{"formula": "ZnAl", "sg": "P4/mmm", "case": "Mg substituting for Zn, 1 in 16", "xc": "r2SCAN+SOC", "density of states N(E) averaged over approximately EF ± 0.4 eV [states/eV per atom]": 0.314}
{"formula": "Y6RhIn2", "sg": "P-62m", "case": "neutral point defect Y_In, 27-atom supercell, referenced to the pure elements", "xc": "r2SCAN+rVV10", "remark": "doubtful: it includes the strain energy of another functional's geometry", "formation energy [eV]": 1.64}
{"formula": "In2CuAu3Sn3", "sg": "P3m1", "case": "point defect Mg_In (4-fold site), site fraction 1/8", "xc": "DFT-PBEsol", "remark": "doubtful", "substitution energy [eV]": -0.68}
{"formula": "InTeS", "sg": "Cmcm", "case": "(010) facet, 13.8 Å thick film", "xc": "DFT (LDA)", "WF [eV]": 5.95}